First-principles data

DFT-HSE06 gives monoclinic CrNaS₄Ti (Cm) (under 2.5 GPa) an a of 13.48 Å, a length of lattice vector b of 3.455 Å, a c of 5.864 Å, a density of 3.076 g/cm3, a mean nearest-neighbor separation of 2.426 Å and a minimum first-shell distance around Cr of 2.387 Å. AM05 gives hexagonal Ag₂La₂PSb (P6̄m2) a DOS near E_F (about ±0.2 eV) of 0.858 states/eV per atom. TASK predicts that rhombohedral LaPSeSr (R3m) (biaxially strained by +1.6% in the (0001) plane) has a calculated E_g^dir of 2.356 eV. DFT-HSE06 gives monoclinic GaLaSe₂ (P2₁) (under 2 GPa) a calculated E_gap of 1.03 eV. PBEsol+SOC predicts that tetragonal FeMn₂Ti₃ (P4/mmm) has a total magnetic moment per atom of 0.17 μ_B/atom. DFT (LDA) predicts that trigonal SiSnTe₃ (P3̄1m) has a heat of formation of -0.14 eV atom⁻¹. r²SCAN+rVV10+SOC gives AgAuSn2 (P4/mmm) a DOS near E_F (about ±0.2 eV) of 0.393 states/eV per atom. DFT-r2SCAN predicts that trigonal CNTi₄V₂ (P3̄m1) has an average volume per atom of 13.0 Å^3/atom. HISS predicts that Ta2Nb2As5P3 (P1) has a mixing enthalpy with respect to Cm TaNbAs₄ and Cm TaNbP₄ of 21.97 meV atom⁻¹. r²SCAN+rVV10 gives GeBi2SeTe3 (R3m) (+1.2% biaxial strain in the (11-20) plane) (remark: without LO-TO splitting) a highest-frequency Γ mode without LO–TO splitting of 182 cm-1. B1WC predicts that monoclinic I₃Mg₃P (Pm) has a calculated E_gap of 3.26 eV. SCAN gives tetragonal GeMg₂SiSr₂ (P4mm) a heat of formation of -0.54 eV atom⁻¹.